{"compound": "Ta2VCrCo2", "space_group": "C2/m", "method": "r²SCAN", "Cr-site bond length averaged over the 6 nearest neighbours [Å]": 2.405}